Calculations on SiBr3I(ads) on Si-terminated MoSi2(112), tetragonal phase with rev-vdW-DF2 (remark: an adsorbate has partly split) yield a shortest Br–Si bond length between adsorbate and surface of 2.33 angstrom, a shortest I–Si bond length between adsorbate and surface of 2.61 angstrom, a longest bromine-silicon bond length in the adsorbate of 2.86 angstrom and a d_Si–I of the adsorbed species of 2.90 angstrom.

Calculations on HBr(ads) on bare β-phase Si3N4(0001) (non-dissociative adsorption, θ = 0.67 nm⁻²) with r²SCAN+rVV10 (remark: the surface is metastable, as it has a lower form; at best metastable, as a reacted form is lower in r2SCAN+rVV10) yield a shortest bond from adsorbate Br to surface Si of 2.49 angstrom and a largest Br-H bond length change upon adsorption of 0.025 angstrom.

With rev-vdW-DF2, we obtain for atomic Br adsorbed on bare NiSi(010), in the setting Pnma, whose b is the shortest axis (adsorbate loading of 0.89 per nm²) (remark: may include a relaxation of the slab itself; the thin slab distorts; the surface is metastable, as it has a lower form) a shortest bond from adsorbate Br to surface Si of 2.29 angstrom.